DFT results

formula & symmetry & case & functional & remark & result \\
\hline
reaction Ir(C2H4)2(Cp)* + O* → Ir(C2H4)2* + cyclo[CH(O)CHCHCHCH]* on Ir(211) & - & - & harmonic transition-state theory on r2SCAN+rVV10//rev-vdW-DF2 & the same calculation in rev-vdW-DF2 missed its lab check on barriers; an adsorbate's ring lies on the surface, and has nearly left its metal; the barrier may be far too high, as the path may not begin at the reactant's lowest pose; only an estimate, as no saddle converged & log10 of the forward rate constant in s⁻¹ (200 °C, per site at unit coverages) -13.8; log10 of the forward rate constant in s⁻¹ (300 °C, per site at unit coverages) -8.9; log10 of the forward rate constant in s⁻¹ (400 °C, per site at unit coverages) -5.5 \\
monoclinic HfO2 & P21/c & Y on Hf's site next to Y on Hf's site, charge -1, spin 1/2, about C1 symmetry, nucleus: O with 2 Hf at 1.99 to 2.12 Å and 1 Y at 2.17 Å, 2.9 Å from the atom with the most spin & HSE06 & a lower, rearranged state exists & net p spin on the atom (in its PAW sphere) 0.025 electrons \\
cleavage of Ge-O in GeH(SiH3)2-OH by OH⁻ in water, GeH(SiH3)2-OH being a cluster model of SiGe & - & with 3 extra explicit water molecules and 1 M etchant, via an associative route & ωB97M-V/SMD//B3LYP-D4 & this method missed its lab check; the change with temperature is unreliable & Gibbs energy barrier at 80 °C (largest rise from the reactants or any minimum reached first) 47.5 kJ/mol; log10 of the Eyring rate per bond in s⁻¹ (80 °C, 1 mol/L of etchant) 5.8 \\
amorphous gallium-zinc oxide (5:1 Ga:Zn) & - & O atom (of a hydroxyl; neighbours Ga at 1.90 Å (which has 4 O), Ga at 1.90 Å (4 O); H at 0.969 Å; 0.97 Å from the defect) at interstitial H (charge +1; as a hydroxyl; nearest metals Ga at 2.5 Å, Ga at 2.5 Å, Ga at 2.8 Å, Zn at 3.1 Å and Zn at 3.3 Å) & HSE06 ΔSCF on r2SCAN geometries & a learned potential made the glass; without the cell's charged background, about 0.2 eV higher per unit of positive charge & core-level O 1s binding-energy shift (relative to its element's mean in the defect-free film) 2.14 eV \\